First-principles data

* CrTi2N3 [P4/nmm], (001) surface: DFT (r2SCAN) γ_surf 1.39 J m⁻²
* BaBr₂ [P3̄m1]: r2SCAN+rVV10 formation energy per atom -2.40 eV per atom; vs experiment: BaBr2 (Pnma): formation enthalpy -758 kJ/mol (298 K)
* In₁₂ZnEuSe₇S₇ [R3]: r2SCAN+rVV10 formation energy per atom -0.66 eV per atom
* Al₂SrSi₃S₁₀ [P4/mcc]: DFT (r2SCAN) bulk modulus K 21 GPa
* In₅Rh₆Li [C2/m]: DFT (r2SCAN) formation energy per atom -0.51 eV per atom
* Al₄Co₅Ge₂ [P3̄m1]: DFT (r2SCAN) calculated bandgap 0.00 eV
* (001)-oriented Ca₂CsCl₅ surface [P1̄]: r2SCAN+rVV10 ionisation energy 6.16 eV
* HfNb3N6 [P21/m]: DFT (r2SCAN) formation energy per atom -1.24 eV per atom
* HfMg₂ [P3̄m1], face: (0 0 1): r2SCAN, with faces that a learned potential relaxed and DFT didn't 5 nm particle formation energy from slabs optimized with a machine learning potential rather than DFT 0.294 eV per atom
* Zn₄CsSbTe₃O₁₆ [P1̄]: DFT-PBEsol average volume per atom 13.6 Å3/atom
* ordered K₀.₅Li₀.₅InS₂ [I4̄2m], face: (0 0 1): r2SCAN+rVV10 (remark: with most of the surface rearranged) proportion of the equilibrium crystal habit covered by {001} faces 28 %
* BiRu₂NbZr₄Ba [P4/nmm]: DFT (r2SCAN) magnetic moment 0.00 μB per atom
* MnAu3Sn4 [Cmce]: DFT (r2SCAN) highest magnetic moment on any atom 3.76 μ_B, magnetization 0.00 T, magnitude of the spin polarisation of the Fermi-level density of states 0.00 %, energy gain of the FM state over the most stable alternative spin configuration -19 meV per magnetic atom
* Zn₂HgGe₃I₁₂ [P1]: DFT (r2SCAN) magnetic moment 0.00 μB per atom
* Au₇Pt [Fm3̄m]: DFT (r2SCAN) shear elastic modulus 27 GPa, Young's modulus 77 GPa
* zinc blende InN: r2SCAN+rVV10 formation energy per atom -0.14 eV per atom; vs experiment: InN (wurtzite, P63mc): formation enthalpy -4.6 kcal/mol (298 K)
* Ag2CuPSe4 [I-4]: DD-r2SCANH with spin-orbit coupling calculated bandgap 1.15 eV
* Ni₂₀Mo₃B₆ [Imm2]: DFT (r2SCAN) crystallographic density D_x 8.84 g/cm^3, energy relative to the most stable decomposition products 37 meV/atom, atomization energy per atom 5.27 eV per atom, D(E_F) 0.72 per eV per atom
* Ga₂Li₂SiTe₂S₄ [I4̄2d]: hybrid DFT (HSE06) calculated bandgap 3.41 eV
* WAlO₄ [I4₁md]: DFT (r2SCAN) crystallographic density D_x 7.58 g/cm^3, energy relative to the most stable decomposition products 87 meV/atom, atomization energy per atom 6.43 eV per atom; vs experiment: WAlO4 (C2/m): density 7.69 g/cm³ (single crystal)
* CaBeSi2S6 [P4/nbm]: r2SCAN+rVV10 magnetic moment 0.00 μB per atom
* CuTiSi [P4/nmm]: DFT (r2SCAN) magnetic moment 0.00 μB per atom
* (102)-oriented AlRh surface [Pnma]: DFT (r2SCAN) electron work function 4.42 eV
* (103)-oriented TiZr₂N surface [Immm]: DFT (r2SCAN) γ_surf 1.78 J m⁻²
* Al₂Ir₈Ni₁₃B₆ [Fm3̄m]: DFT (r2SCAN) crystallographic density D_x 12.62 g/cm^3, energy relative to the most stable decomposition products 34 meV/atom, atomization energy per atom 5.87 eV per atom, D(E_F) 0.64 per eV per atom
* 2H-SnS2 [P-3m1]: HSE06+D3 magnetic moment 0.00 μB per atom
* NiBiO₄ [I4₁md]: DFT (r2SCAN) highest magnetic moment on any atom 0.96 μ_B, magnetization 0.17 T, magnitude of the spin polarisation of the Fermi-level density of states 79 %, energy gain of the FM state over the most stable alternative spin configuration 25 meV per magnetic atom
* Al₃NdC₃ [P6₃/mmc]: r2SCANh formation energy per atom -0.32 eV per atom
* NaLi6V8B18F2 [P3m1]: DFT (r2SCAN) crystallographic density D_x 3.49 g/cm^3, D(E_F) 0.325 per eV per atom
* Sr2LaN2Cl [P-3m1]: DFT (r2SCAN) bulk modulus K 71 GPa
* BeRh [Pm3̄m]: DFT (r2SCAN) bulk modulus K 225 GPa
* SrLa2Al3O9 [P-3m1], (11-21) surface: DFT (r2SCAN) γ_surf 1.32 J m⁻²